Computed values

formula; space group; method; result
Rh7Au; Fm-3m; r2SCAN+D3(BJ)-ATM+SOC; density of states within about 0.2 eV of the Fermi level 1.464 states/eV per atom
GaAsS₄; No. 82; HISS+SOC; "theoretical smallest direct gap 3.976 eV; shear modulus (Hill average) 15.96 GPa; Young's modulus (Hill average) 38.85 GPa; elastic constant C11 42.16 GPa; elastic constant C12 0.08 GPa; elastic constant C13 23.42 GPa"